Calculated properties

Compound	System	Functional	Remark	Effective correlation energy U (negative for negative-U behavior), charge state +1 [eV]
Si on C's site near the interface of SiO2 on the polar faces of 4H-SiC (model 3)	5.8 Å into the 4H-SiC from interface 2, the C face, (000-1), of 4H-SiC against SiO2, at a site bonded to 4 Si	TASK	one site in one model; the same calculation in HSE06 missed its lab check	0.52